Compound & Symmetry & Functional & Change of the gap with temperature near 300 K at a fixed lattice [meV/K] & Electronic permittivity in PBEsol & Static permittivity in PBEsol & Mean energy of the polar phonons in PBEsol [meV] \\
\hline
PbFCl-type CaHCl & P4/nmm & PBEsol & -0.973 & 4 & 10.6 & 49 \\
CdZnS2 & P-4m2 & PBEsol & -0.318 & 6.2 & 9.8 & 37 \\
Y2CBr2 & P-3m1 & PBEsol & -0.196 & 10.9 & 47.7 & 44 \\